DFT results

## cubic antiperovskite Mn₃InN
r2SCAN+rVV10 results
K0: 108 GPa

## RbSm2CuSe4 (Cmcm), (110) surface
DFT (r2SCAN) results
E_surf: 0.5 J/m²

## Hf₄Rh₅Ir (Cmmm, orthorhombic)
DFT (r2SCAN) results
magnetic moment per atom: 0.0 μB per atom

## CaNdTe2 (P4/mmm)
r2SCAN+rVV10 results
modulus of rigidity: 30 GPa
Young's modulus of elasticity: 77 GPa